DFT results

With PBEsol+SOC, we obtain for tetragonal NdRhSi3 (I4mm, No. 107) a density of states within about 0.2 eV of the Fermi energy of 1.095 states/eV per atom, a maximum atom-resolved spin moment of 2.947 μ_B and a largest magnitude of the atomic orbital moment μL of 2.015 μ_B.
Calculations on the (1 0 0) facet of orthorhombic SrPtGa3 (Cmcm, No. 63) (6.3 Å film) with HSEsol yield a density of states within about 0.2 eV of the Fermi energy of 0.383 states/eV per atom.
Calculations on the (1 1 0) facet of cubic AuInSb (F-43m, No. 216) (7.1 Å film) with DFT-PBEsol (remark: doubtful) yield a density of states within about 0.2 eV of the Fermi energy of 0.436 states/eV per atom.
With hybrid DFT (HSE06), we obtain for tetragonal TaW4Mo5 (P4/mmm, No. 123) (remark: doubtful) a density of states within about 0.2 eV of the Fermi energy of 0.481 states/eV per atom.
With HSE03, we obtain for the (100) surface of Pd8Al2Sb (C2/m) (19.8 Å film) a density of states within about 0.2 eV of the Fermi energy of 0.346 states/eV per atom.
Calculations on RhPt3 (Pm-3m) with DFT (LDA) yield a density of states within about 0.2 eV of the Fermi energy of 1.814 states/eV per atom and an average Fermi velocity of 3.476 10⁵ m/s.
Calculations on the (0 0 1) facet of tetragonal Ag8In (I4/mmm, No. 139) (8.3 Å film) with hybrid DFT (HSE06) yield a density of states within about 0.2 eV of the Fermi energy of 0.302 states/eV per atom.
With HSE03, we obtain for the (1 0 0) facet of tetragonal YNiCuSi2 (I-4m2, No. 119) (11.8 Å film) a density of states within about 0.2 eV of the Fermi energy of 0.423 states/eV per atom.
Calculations on the (110) surface of Mg2NbPd3 (P4/mmm) (6.2 Å film) with r2SCAN+D3(BJ)-ATM yield a density of states within about 0.2 eV of the Fermi energy of 0.533 states/eV per atom.
With DFT-PBEsol, we obtain for the (11-20) facet of rhombohedral Pt2Cu3Al2 (R3m, No. 160) (4.1 Å film) a density of states within about 0.2 eV of the Fermi energy of 0.698 states/eV per atom.
With DFT-PBEsol, we obtain for the (1 1 0) facet of cubic NbSeI (F-43m, No. 216) (9.4 Å film) a density of states within about 0.2 eV of the Fermi energy of 0.643 states/eV per atom.
Calculations on the (0 1 0) facet of orthorhombic PtPd5GeSi2 (Amm2, No. 38) (16.7 Å film) with DFT (r2SCAN) yield a density of states within about 0.2 eV of the Fermi energy of 0.206 states/eV per atom.
Calculations on rhombohedral AgSb3 (R-3m, No. 166) with DFT (LDA) yield a density of states within about 0.2 eV of the Fermi energy of 0.506 states/eV per atom and an average Fermi velocity of 10.02 10⁵ m/s.
Calculations on the (1 0 0) facet of orthorhombic Mn3B4 (Immm, No. 71) (7.3 Å film) with hybrid DFT (HSE06) yield a density of states within about 0.2 eV of the Fermi energy of 0.216 states/eV per atom, a spin polarization around the Fermi energy of -23.22 % and a maximum atom-resolved spin moment of 3.690 μ_B.
Calculations on the (1 0 0) facet of monoclinic Mg5HfAu6 (C2/m, No. 12) (20.9 Å film) with r2SCAN+SOC yield a density of states within about 0.2 eV of the Fermi energy of 0.362 states/eV per atom.
Calculations on a (100) film of SrAu5Zn (about 11 Å thick, with Ag for the outermost Au) with DFT (r2SCAN) yield a density of states within about 0.2 eV of the Fermi energy of 0.319 states/eV per atom.
With hybrid DFT (HSE06), we obtain for Sc4Co2Au (R-3m) a density of states within about 0.2 eV of the Fermi energy of 0.385 states/eV per atom.
Calculations on the (0 1 0) facet of monoclinic Mg2La3In4 (C2/m, No. 12) (5.0 Å film) with DFT-PBEsol yield a density of states within about 0.2 eV of the Fermi energy of 0.981 states/eV per atom.
With r2SCAN+D3(BJ)-ATM, we obtain for the (001) surface of CaCuO2 (Cmcm) (5.7 Å film) a density of states within about 0.2 eV of the Fermi energy of 0.827 states/eV per atom.
With DFT (LDA), we obtain for tetragonal MgAgZn2 (I-4m2, No. 119) a density of states within about 0.2 eV of the Fermi energy of 0.247 states/eV per atom and an average Fermi velocity of 11.14 10⁵ m/s.
Calculations on the (1 1 1) facet of cubic Cr (Pm-3n, No. 223) (6.8 Å film) with DFT (r2SCAN) yield a density of states within about 0.2 eV of the Fermi energy of 1.035 states/eV per atom.
Calculations on the (1 1 0) facet of tetragonal Ta3W4Mo (P4/mmm, No. 123) (6.8 Å film) with r2SCAN+SOC (remark: doubtful) yield a density of states within about 0.2 eV of the Fermi energy of 0.858 states/eV per atom.
With hybrid DFT (HSE06), we obtain for the (100) surface of MgZnGa (C2/m) (11.3 Å film) a density of states within about 0.2 eV of the Fermi energy of 0.267 states/eV per atom.
With DFT (r2SCAN), we obtain for the (0 0 1) facet of orthorhombic Mg2LaY2 (Cmcm, No. 63) (8.2 Å film) a density of states within about 0.2 eV of the Fermi energy of 1.269 states/eV per atom.
With r2SCAN+SOC, we obtain for the (0 0 1) facet of monoclinic Pd4Cu3In2 (C2/m, No. 12) (15.9 Å film) a density of states within about 0.2 eV of the Fermi energy of 0.318 states/eV per atom.
Calculations on the (1 1 0) facet of tetragonal Y2PdGa (P4/mmm, No. 123) (4.9 Å film) with r2SCAN+SOC (remark: doubtful) yield a density of states within about 0.2 eV of the Fermi energy of 1.120 states/eV per atom.
With hybrid DFT (HSE06), we obtain for the (110) surface of MoAl (Fd-3m) (8.7 Å film) a density of states within about 0.2 eV of the Fermi energy of 0.457 states/eV per atom.
With GAM, we obtain for rhombohedral RhCu5 (R32, No. 155) a density of states within about 0.2 eV of the Fermi energy of 0.427 states/eV per atom.
With hybrid DFT (HSE06), we obtain for the (1 1 0) facet of orthorhombic ZrRuIn (Cmcm, No. 63) (8.1 Å film) a density of states within about 0.2 eV of the Fermi energy of 0.435 states/eV per atom.
With WC, we obtain for the (1 1 0) facet of tetragonal Au8Ag (I4/mmm, No. 139) (6.1 Å film) (remark: doubtful) a density of states within about 0.2 eV of the Fermi energy of 0.334 states/eV per atom.
Calculations on the (1 1 0) facet of tetragonal TiW4 (I4/m, No. 87) (10.0 Å film) with DFT (LDA) yield a density of states within about 0.2 eV of the Fermi energy of 0.915 states/eV per atom.
Calculations on monoclinic HfSTe (P2_1/m, No. 11) with rev-vdW-DF2 yield a density of states within about 0.2 eV of the Fermi energy of 0.128 states/eV per atom.